DFT results

* amorphous multicomponent oxide with In, Ga and Zn cations in a mole ratio of 4:1:1, O atom (neighbours In at 2.09 Å (which has 4 O), Zn at 2.22 Å (5 O), In at 2.22 Å (5 O), In at 2.28 Å (6 O)), pristine structure from quench run 4, 1 eV line broadening, absolute energy scale set by the measured peak of ZnO: r2SCAN with half a core hole (remark: not checked against measurements; a learned potential made the glass) maximum cross-section σ_max of the 1st of 4 O K-edge absorption peaks 1.22 Mb, oxygen K-edge photoabsorption cross section at peak 2 of 4 1.20 Mb, σ_abs at the 3rd of 4 O K-edge peaks 0.78 Mb, O K-edge absorption cross section at the 4th of 4 peaks 0.37 Mb
* an isolated pair of neutral Br and Lu atoms, lowest electronic state found, head-on collision, by centre-of-mass energy: scalar-relativistic PBE0 (remark: not checked against measurements) minimum internuclear distance at a collision energy of 1 eV 1.868 Å, minimum internuclear distance at a collision energy of 3 eV 1.806 Å, minimum internuclear distance at a collision energy of 10 eV 1.658 Å, minimum internuclear distance at a collision energy of 30 eV 1.444 Å, minimum internuclear distance at a collision energy of 100 eV 1.159 Å, minimum internuclear distance at a collision energy of 300 eV 0.911 Å